Task: estimate the r2SCAN result for Mg₄CdSe₅ in R3m, no. 160.
Answer: average volume per atom 27 Å3/atom

Q: What does SCAN give for Pb2TiTaO6 in P4/mmm?
A: The DOS near E_F (about ±0.2 eV) is 0.314 states/eV per atom.

Task: estimate the PBEsol result for beta-tin silicon in I4₁/amd, no. 141.
Answer: DOS near E_F (about ±0.2 eV) 0.352 states/eV per atom and mean Fermi velocity ⟨v_F⟩ 12.84 10⁵ m/s

Task: estimate the GFN1-xTB (tight binding) result for CoNiSi₄ in R-3m, no. 166 (+3% equibiaxial strain in (0001), other strain components zero).
Answer: E_strain 21.32 meV atom⁻¹ and mean in-plane stress σ_∥ (positive = tensile) 7.309 GPa